DFT results

Task: estimate the transition-state theory on HSE06-D3(BJ)//r²SCAN+rVV10 result for the reaction Ru(EtCp)2 → Ru(EtCp)* + EtCp* (Ru(EtCp)2 = bis(ethylcyclopentadienyl)ruthenium) on clean a-HfO2 surface (surface cell area 1.19 nm², p = 10 Pa) (remark: r2SCAN+rVV10 missed its lab check on sticking probabilities; a lower path may exist; crowded by its periodic images; one patch of a glass that a learned potential made).
Answer: Arrhenius activation energy at 250 °C, relative to the adsorbed state 2.48 eV, common logarithm of the forward reaction rate coefficient (per second, from the adsorbed state) at 250 °C -10.7 and log10 of the site-normalised forward rate (s⁻¹) at 250 °C, reverse step neglected -10.8

Q: What does transition-state theory on optB88-vdW//r²SCAN+rVV10 give for the reaction CH3S* + H2 → MeSH + H* at a full inhibitor layer of methanethiol (bound by MeSH → CH3S* + ½ H2; 8.1 per nm²) on clean W(110) (surface cell area 1.48 nm², p = 10 Pa) (remark: r2SCAN+rVV10 missed its lab check on layers' densities and losses; a higher saddle may lie on the way)?
A: The Arrhenius activation energy at 250 °C, relative to the adsorbed state is 1.42 eV, the common logarithm of the forward reaction rate coefficient (per second, from the adsorbed state) at 250 °C is -2.7, the log10(k_rev/s⁻¹) at 250 °C is 7.6 and the log10 of the probability of reaction per gas-surface collision at 250 °C is -15.7.

Q: What does transition-state theory on r²SCAN+rVV10 give for the reaction Ru(EtCp)2 → C14H17Ru* + H* (by C-H scission, on the surface's metal atoms; Ru(EtCp)2 = bis(ethylcyclopentadienyl)ruthenium) at a full inhibitor layer of aniline (bound by aniline → C6H6N* + ½ H2; 4.0 per nm²), less one molecule per cell, on Ru(0001), with a quarter layer of O in hcp hollows (2×2) (1.76 nm² cell, gas at 10 Pa) (remark: not checked against measurements; with estimated vibrations)?
A: The Arrhenius activation energy at 250 °C, relative to the adsorbed state is 0.91 eV, the lg(A/s⁻¹) for the forward reaction of the adsorbed reactant, T = 250 °C is 14.1, the common logarithm of the forward reaction rate coefficient (per second, from the adsorbed state) at 250 °C is 5.3, the log10(k_rev/s⁻¹) at 250 °C is 11.0 and the log10 of the probability of reaction per gas-surface collision at 250 °C is -5.7.

Q: What does transition-state theory on rev-vdW-DF2//r²SCAN+rVV10 give for the reaction O-H* + HfCl4 → O-HfCl3* + HCl at a full inhibitor layer of (tert-butyl)(dimethylamino)dimethylsilane (bound by SiMe2(tBu)(NMe2) + H* → SiC6H15* + C2H7N; 2.1 per nm²) on amorphous SiO2 film surface with an areal OH density of 4.1/nm² (surface cell area 1.45 nm², p = 10 Pa) (remark: not checked against measurements; one patch of a glass that a learned potential made; the slab has a lower form; with estimated vibrations)?
A: The Arrhenius activation energy at 250 °C, relative to the adsorbed state is 0.75 eV, the common logarithm of the forward reaction rate coefficient (per second, from the adsorbed state) at 250 °C is 5.8, the log10(k_rev/s⁻¹) at 250 °C is 11.4 and the log10 of the probability of reaction per gas-surface collision at 250 °C is -6.8.

Task: estimate the transition-state theory on r²SCAN+rVV10 result for the reaction Ru(EtCp)2 → C14H17Ru* + H* (by C-H scission, and then H2O leaves to the gas; Ru(EtCp)2 = bis(ethylcyclopentadienyl)ruthenium) at a full inhibitor layer of pyridine (bound by pyridine → pyridine*; 1.9 per nm²), less one molecule per cell, on disordered RuO2 layer on Ru(0001), with 3.8 OH per nm² (a model of ruthenium's native oxide) (1.57 nm² cell, gas at 10 Pa) (remark: not checked against measurements; a higher saddle may lie on the way; an unconfirmed saddle; one patch of a glass that a learned potential made; with estimated vibrations).
Answer: Arrhenius activation energy at 250 °C, relative to the adsorbed state 1.09 eV, lg(A/s⁻¹) for the forward reaction of the adsorbed reactant, T = 250 °C 13.5, common logarithm of the forward reaction rate coefficient (per second, from the adsorbed state) at 250 °C 3.1, log10(k_rev/s⁻¹) at 250 °C 7.9 and log10 of the probability of reaction per gas-surface collision at 250 °C -6.6

Task: estimate the transition-state theory on optB88-vdW//r²SCAN+rVV10 result for the reaction O-H* + Ru(tmm)(CO)3 → O-Ru(CO)3(tmm·H)* (Ru(tmm)(CO)3 = tricarbonyl(trimethylenemethane)ruthenium) on Si0.5Ge0.5(100), with OH on each dimer's Si and H on its Ge, on alternate sides of the row (1.22 nm² cell, gas at 10 Pa) (remark: r2SCAN+rVV10 missed its lab check on sticking probabilities; a lower path may exist; one random arrangement of the alloy; the saddle covers only part of the step; the saddle may be that of another motion).
Answer: Arrhenius activation energy at 250 °C, relative to the adsorbed state 0.91 eV, common logarithm of the forward reaction rate coefficient (per second, from the adsorbed state) at 250 °C 3.2, log10(k_rev/s⁻¹) at 250 °C 3.2 and log10 of the site-normalised forward rate (s⁻¹) at 250 °C, reverse step neglected -4.1

Task: estimate the transition-state theory on r²SCAN+rVV10 result for the reaction Rh(acac)3 → C15H20O6Rh* + H* (by C-H scission; Rh(acac)3 = tris(acetylacetonato)rhodium) on clean Cu(111) (surface cell area 1.48 nm², p = 10 Pa) (remark: this method missed its lab check on sticking probabilities; a lower, reacted state exists).
Answer: Arrhenius activation energy at 250 °C, relative to the adsorbed state 0.46 eV, lg(A/s⁻¹) for the forward reaction of the adsorbed reactant, T = 250 °C 12.2, common logarithm of the forward reaction rate coefficient (per second, from the adsorbed state) at 250 °C 7.8, log10(k_rev/s⁻¹) at 250 °C 5.6 and log10 of the probability of reaction per gas-surface collision at 250 °C -2.8

Q: What does transition-state theory on optB88-vdW//r²SCAN+rVV10 give for the reaction [CH3S]* + Mo(CO)6 → [CH3S]Mo(CO)5* + CO at a full inhibitor layer of methanethiol (bound by MeSH → CH3S* + ½ H2; 6.2 per nm²), less one molecule per cell, on clean (100)-oriented TiN surface (surface cell area 1.78 nm², p = 10 Pa) (remark: not checked against measurements; with estimated vibrations)?
A: The Arrhenius activation energy at 250 °C, relative to the adsorbed state is 1.39 eV, the common logarithm of the forward reaction rate coefficient (per second, from the adsorbed state) at 250 °C is -2.7, the log10(k_rev/s⁻¹) at 250 °C is 9.2 and the log10 of the probability of reaction per gas-surface collision at 250 °C is -15.5.

Task: estimate the transition-state theory on rev-vdW-DF2//r²SCAN+rVV10 result for the reaction Cl* + Si3H8 → H* + SiH(SiH3)2Cl on Si(100)-(2×1):Cl with one Cl per dimer atom (surface cell area 1.18 nm², p = 10 Pa) (remark: this method missed its lab check on sticking probabilities; with estimated vibrations).
Answer: Arrhenius activation energy at 250 °C, relative to the adsorbed state 1.50 eV, common logarithm of the forward reaction rate coefficient (per second, from the adsorbed state) at 250 °C -3.2, log10(k_rev/s⁻¹) at 250 °C -2.1 and log10 of the probability of reaction per gas-surface collision at 250 °C -17.3

Q: What does transition-state theory on ωB97M-V//r²SCAN+rVV10 give for the reaction O-H* + Zr(NMe2)4 → O-Zr(NMe2)3* + HNMe2 (Zr(NMe2)4 = tetrakis(dimethylamido)zirconium) at a full inhibitor layer of aniline (bound by aniline + OH* → C6H6N* + H2O; 2.3 per nm²), less one molecule per cell, on hydroxylated m-ZrO2(-111) surface (4.5 bridging OH/nm²) (surface cell area 1.33 nm², p = 10 Pa) (remark: not checked against measurements; other bonds change too; with estimated vibrations)?
A: The Arrhenius activation energy at 250 °C, relative to the adsorbed state is 0.08 eV, the common logarithm of the forward reaction rate coefficient (per second, from the adsorbed state) at 250 °C is 12.3, the log10(k_rev/s⁻¹) at 250 °C is 11.4 and the log10 of the probability of reaction per gas-surface collision at 250 °C is 0.0.

Q: What does transition-state theory on ωB97M-V//r²SCAN+rVV10 give for the reaction N-H* + HfCl4 → N-HfCl3* + HCl at a full inhibitor layer of pinacolborane (bound by HBpin + H* → BC6H12O2* + H2; 1.7 per nm²), less one molecule per cell, on a-Si3N4 with 4.3 NH2/nm² and 4.3 NH/nm² (surface cell area 1.16 nm², p = 10 Pa) (remark: not checked against measurements; its edge-sharing tetrahedra may be unusually reactive; one patch of a glass that a learned potential made; the slab has a lower form; with estimated vibrations)?
A: The Arrhenius activation energy at 250 °C, relative to the adsorbed state is 0.91 eV, the common logarithm of the forward reaction rate coefficient (per second, from the adsorbed state) at 250 °C is 4.3, the log10(k_rev/s⁻¹) at 250 °C is 10.8, the Ea,des of the gaseous product at 250 °C (Arrhenius) is 0.41 eV, the decadic logarithm of the rate constant for release of the gaseous product from the surface in s⁻¹ at 250 °C is 11.8 and the log10 of the probability of reaction per gas-surface collision at 250 °C is 0.0.

Q: What does transition-state theory on optB88-vdW//r²SCAN+rVV10 give for the reaction Si-H* + RuO4 → Si-(RuO4·H)* on 4H-SiC(0001), with one H on each top Si atom (0.98 nm² cell, gas at 10 Pa) (remark: r2SCAN+rVV10 missed its lab check on sticking probabilities; on the hexagonally stacked one of this polytype's two terraces; with estimated vibrations)?
A: The Arrhenius activation energy at 250 °C, relative to the adsorbed state is 0.43 eV, the common logarithm of the forward reaction rate coefficient (per second, from the adsorbed state) at 250 °C is 7.9, the log10(k_rev/s⁻¹) at 250 °C is -12.4 and the log10 of the probability of reaction per gas-surface collision at 250 °C is -4.8.